DFT results

compound & symmetry & functional & remark & highest-frequency Γ mode without LO–TO splitting [cm-1] \\
\hline
lanthanum palladium phosphide La$_2$Pd$_4$P$_3$ & I$\bar{4}$m2, No. 119 & MACE-MPA-0 (machine-learned potential) & without LO-TO splitting & 310 \\